First-principles data

According to r2SCAN with spin–orbit coupling, electron carriers in lanthanum ditelluride (Pma2, No. 28) (remark: The undoped crystal's own electrons and holes change the coefficient by 10 μV/K or more up to 10²⁰ per cm³ at 300 K, up to 10²⁰ at 600 K and up to 10²¹ at 900 K, and the second set's often at heavier doping and lower temperature too. Those values, of which some even have their sign reversed, hang on the overlap, and on giving electrons and holes the same relaxation time. r2SCAN can close a real gap. HSE06 gives these bands no gap) has a Seebeck coefficient at 300 K (doping 1e+21 per cm³) of -33 μV/K.

At the HSE06 with spin–orbit coupling level, electron carriers in hafnium silicon telluride (P4/nmm, No. 129) shows a Seebeck coefficient at 300 K (doping 1e+18 per cm³) of -1 μV/K, a Seebeck coefficient at 300 K (doping 1e+19 per cm³) of -1 μV/K, a Seebeck coefficient at 300 K (doping 1e+20 per cm³) of -1 μV/K and a Seebeck coefficient at 300 K (doping 1e+21 per cm³) of 0 μV/K.